Computed values

At the PBEsol on HSE06 geometries level, the La–Li complex (La_Hf–Li_i) in monoclinic HfO2 (charge +1, spin 1/2, about C1 symmetry, nucleus: Hf with 7 O at 2.03 to 2.73 Å and 1 Li at 2.58 Å, 2.73 Å from the atom with the most spin) (remark: the isotropic part lacks core polarization) shows a Hf-177 isotropic HFCC of -9.16 MHz and a ¹⁷⁷Hf anisotropic hyperfine parameter b (A∥ = a + 2b) of -0.20 MHz.